crystal, case, method, remark, C_Q (e²qQ/h) of ¹⁷O [MHz], EFG asymmetry parameter η
amorphous InZnO_x (In/Zn = 2/1), "O atom (bonded to 4 In; 2.44 Å from the defect) at an O vacancy holding one H (charge +1; as H on metal; the missing O was bonded to 3 In and 1 Zn; nearest metals In at 2.1 Å, Zn at 2.4 Å, In at 2.6 Å, In at 2.7 Å and In at 3.0 Å)", DFT-r2SCAN, such values missed their lab check; a learned potential made the glass; includes a lasting rearrangement of the glass, -1.17, 0.56